Crystal  Symmetry  System  Functional  Remark  Result
clean Pt(111) surface  -  O atom (in CO; bonded to C) of the adsorbed product of the step CoCp(CO)2 → Co(C5H5)(CO)* + CO*, adsorption density 0.94 nm⁻²  RPBE ΔSCF on r2SCAN+rVV10 geometries  not checked against measurements; not fully relaxed in its magnetic state; the product may have lower forms  core-level O 1s binding-energy shift (relative to O bonded to C in gaseous CoCp(CO)2, after adding the adsorbate-free surface's work function) -2.31 eV
gas-phase dissociative ionization e⁻ + Cu(NMe2) → Cu + NMe2⁺ (rearranged) + 2 e⁻  -  -  CCSD(T)//ωB97X-D3(BJ)  not checked against measurements  thermochemical threshold energy at 0 K 7.83 eV
a free-standing (011) film of 8 cation layers cut from polar orthorhombic (Pca21) Hf0.5Zr0.5O2  -  polar axis c, Hf and Zr in alternate planes, at -1.5% biaxial strain, bare  r2SCAN+rVV10  this method missed its lab check; it may have no barrier to the lower form; only metastable  change from the bulk in the spacing between cation layers 1 and 2 (counted from the polarization's positive face) -23.2 %; change from the bulk in the spacing between cation layers 2 and 3 (counted from the polarization's positive face) 11.8 %; change from the bulk in the spacing between cation layers 3 and 4 (counted from the polarization's positive face) -3.3 %; change from the bulk in the spacing between cation layers 4 and 5 (counted from the polarization's positive face) 13.6 %; change from the bulk in the spacing between cation layers 5 and 6 (counted from the polarization's positive face) -16.0 %; change from the bulk in the spacing between cation layers 6 and 7 (counted from the polarization's positive face) 13.6 %
bilayer of α-In2Se3-type In2Te3 (fourfold side down) sliding from AbBcA BaAcB to AbBcA CbBaC stacking  -  sites labeled bottom to top, uppercase for anions and lowercase for cations  r2SCAN+rVV10  not checked against measurements; rough, as the gap is nearly or fully closed; a layer's own planes slip at some shifts, so it may keep its form only by symmetry; a change to the β form may be easier than sliding  sliding barrier (out of AbBcA CbBaC stacking) 24.89 meV per unit cell; sliding barrier per area (out of AbBcA CbBaC stacking) 1.537 meV/Å²; sliding barrier (out of AbBcA BaAcB stacking) 24.32 meV per unit cell
amorphous Na2Si2O5  -  reaction Si-O + HF → Si-F + H-O of one molecule with one Si-O bond, at one 1.64 Å bond picked as typical, with the attacked Si bonded to 4 O, and the leaving O to 2 Si at an angle of 130° to the bond  PBE0-D3(BJ) on r2SCAN+rVV10 geometries  barely checked against measurements; a learned potential made the glass; other bonds change too; probably about 0.2 eV too low, to judge by coupled cluster on molecules; the search is unsure in glasses with a metal; the highest of 2 saddles  transition-state energy (relative to the free gas and the empty glass) 0.89 eV
V_O–2H complex near the a-HfO₂/a-SiO₂ interface in model 2  -  1.0 Å deep in a-HfO₂, measured from interface 1  r2SCAN  one site in one model; a lower structure may be missing; not checked against measurements  binding energy (positive if bound) relative to 2 separate atoms of interstitial H 5.0 Å into the amorphous HfO2 (Fermi level at mid-gap of amorphous HfO2) 0.11 eV
gas-phase pre-insertion complex of NiCl₂ and SiCl₂ leading to Ni(SiCl₃)Cl  -  in the S = 1 spin state  ωB97X-D3(BJ)  -  Ni-Cl distance (bond that the reaction breaks) 2.37 Å; Ni-Cl Mayer bond order (bond that the reaction breaks) 0.47; Ni-Si distance (bond that the reaction forms) 2.84 Å; Ni-Si Mayer bond order (bond that the reaction forms) 0.08; Si-Cl distance (bond that the reaction forms) 2.25 Å; Si-Cl Mayer bond order (bond that the reaction forms) 0.80
the reaction NiCp(NO)* → Ni(Cp)* + NO* on Ni/Si-terminated NiSi(111) precovered with 5.2 CH3 per nm²  -  1.16 nm² cell  harmonic transition-state theory on optB88-vdW//rev-vdW-DF2  the same calculation in rev-vdW-DF2 missed its lab check on clean surfaces' barriers; the layer rearranges into a higher form than its reference, and a lower one may exist; an adsorbed state may be short-lived; may be too fast, as any rise to the separated fragments isn't counted  log10 of the forward rate constant in s⁻¹ (200 °C) 9.0; log10 of the forward rate constant in s⁻¹ (300 °C) 9.6; log10 of the forward rate constant in s⁻¹ (400 °C) 10.0
uncharged aqueous species [NbO(C₂H₃O₂)(OH)₂(H₂O)₂]  -  distorted octahedral, singlet, ligand bound by 1 carboxyl O; ligand, in any protonation state: acetate  ωB97M-V/SMD//B3LYP-D4 with no outer waters  -  HOMO energy -10.704 eV; LUMO energy (may be a diffuse state) 0.656 eV; continuum solvation energy -165.8 kJ/mol; dipole moment 13.29 D
alpha-cristobalite SiO₂ (101) surface, single silanol coverage 4.9 /nm²  -  reaction O-V(NMe2)3* → O-VH(NMe2)2* + MeN=CH2 (β-hydride elimination; following O-H* + V(NMe2)4 → O-V(NMe2)3* + HNMe2; the grafted V is bonded to one O of the surface), surface cell area 1.63 nm²  r2SCAN+rVV10  the reference surface isn't in its lowest form  Bader charge of the reacting V atom at the transition state 1.90 e; Bader charge of the reacting N atom at the transition state -1.30 e; Bader charge of the reacting C atom at the transition state 0.75 e; Bader charge of the reacting H atom at the transition state -0.40 e
2H-MoTe2  P63/mmc  K on Mo's site  DD-RSH-CAM  this charge state isn't settled  distance from the K atom to its nearest neighbour, Te (charge -3) 2.99 Å; displacement of the K atom from the lattice site (charge -3) 0.09 Å
a-InGaZnO (In:Ga:Zn = 2:1:2)  -  Zn atom (bonded to 4 O; 3.35 Å from the defect) at an O vacancy holding two H (charge 0; as two H on metals; the missing O was bonded to 2 In and 1 Zn; nearest metals Zn at 2.0 Å, In at 2.1 Å, Zn at 2.9 Å, In at 3.1 Å and Zn at 3.4 Å)  r2SCAN  not checked against measurements; a learned potential made the glass; includes a lasting rearrangement of the glass; with the core hole its sign may differ  initial-state Zn 1s binding-energy shift (relative to its element's mean in the defect-free film) 0.13 eV; initial-state Zn 1s binding-energy shift (relative to the same atom without the defect) -0.03 eV